{"formula": "SnZrS2Te2", "sg": "Pm", "case": "2D slab, 3-layer slab", "xc": "LDA", "remark": "doubtful", "work function [eV]": 5.6}
{"formula": "Cd4MgS3Se2 (11-20) surface", "sg": "R3m", "case": "4.2 Å thick layer", "xc": "MS0", "remark": "doubtful: it includes the strain energy of another functional's geometry", "surface energy σ [J/m2]": 0.3}
{"formula": "Ta5Mo3", "sg": "P4/mmm", "case": "neutral Ta vacancy (site 3 of 3), 32-atom cell, Mo-rich", "xc": "r2SCAN", "formation energy E_f [eV]": 4.1}
{"formula": "Al3InBAs5", "sg": "R3m", "case": "Ga dopant on an In site (GaIn), on 1 of 4 sublattice sites", "xc": "HSE06", "calculated widest DOS gap near the Fermi level EF [eV]": 0.501, "calculated energy gap between occupied and unoccupied states [eV]": 0.501}
{"formula": "SnZrS3Se", "sg": "Cm", "xc": "rev-vdW-DF2", "cell volume per atom [Å³/atom]": 24}
{"formula": "ZnMgSi2O6 (001) surface", "sg": "C2/c", "case": "5.0 Å thick layer", "xc": "HSE06", "ionisation energy [eV]": 7.0}
{"formula": "RbCsHCl (11-20) surface", "sg": "R3m", "case": "6.8 Å thick layer", "xc": "HSE06", "surface energy σ [J/m2]": 0.2}
{"formula": "Ni4Nb (001) surface", "sg": "Imma", "case": "12.2 Å thick layer", "xc": "PET-OMat-S (machine-learned potential)", "surface energy σ [J/m2]": 2.2}
{"formula": "Na6TeSeH2", "sg": "Fm-3m", "xc": "HSE06", "cell volume per atom [Å³/atom]": 20}
{"formula": "Al3Ga7 (110) surface", "sg": "C2/m", "case": "15.3 Å thick layer", "xc": "HSE06", "work function [eV]": 4.3}
{"formula": "Cu4Si2Te3Se3", "sg": "P1", "xc": "revPBE0", "remark": "doubtful: it includes the strain energy of another functional's geometry", "formation energy referenced to the Cc phases of Cu2SiSe3 and Cu2SiTe3 [meV per atom]": 16.48}
{"formula": "TaTi (100) surface", "sg": "Cmmm", "case": "4.6 Å thick layer", "xc": "r2SCAN+SOC", "remark": "doubtful", "N(E) within ~0.2 eV of EF [states/eV per atom]": 1.639}